Simulation summary

At the HSE06 level, ordered CdS0.25Se0.25Te0.5 (space group P-4m2, tetragonal) shows a computed band gap of 1.43 eV. According to PBEsol, SmAgPb (space group P63mc) (remark: doubtful: the run may have ended in a false, metastable or unconverged electronic or spin state) has an electronic density of states near the Fermi level (within about 0.2 eV) of 3.865 states/eV per atom and a spin polarisation in the vicinity of the Fermi level of 86.74 %. At the BEEF-vdW level, Al4NPAs2 (space group P-4m2) shows a θD from the mean sound velocity of 482.3 K. According to r²SCAN, V2MoSe6 (space group P-1, triclinic) has an electronic density of states near the Fermi level (within about 0.4 eV) of 0.466 states/eV per atom.